Hf1 O2 (Pca2₁), (Oᵢ + Oᵢ) complex, charge -1, spin 1/2, about C1 symmetry, nucleus: Hf with 9 O at 2.03 to 2.85 Å, 2.08 Å from the atom with the most spin / r2SCAN on HSE06 geometries (remark: this charge is never the stable one; the electron may be partly the host's own; the isotropic part lacks core polarization) / isotropic ¹⁷⁷Hf hyperfine coupling a -24.2 MHz / axial ¹⁷⁷Hf hyperfine coupling b (A∥ = a + 2b) 0.88 MHz